detailed balance with unit sticking on r²SCAN+rVV10//rev-vdW-DF2 gives adsorbed CH3CH(CH3)NH2 on Ni/Si-terminated NiSi(111) (remark: the same calculation in rev-vdW-DF2 missed its lab check on binding energies) a log10 of the desorption rate constant in s⁻¹ (200 °C) of -1.1, a log10 of the desorption rate constant in s⁻¹ (300 °C) of 2.0 and a log10 of the desorption rate constant in s⁻¹ (400 °C) of 4.2.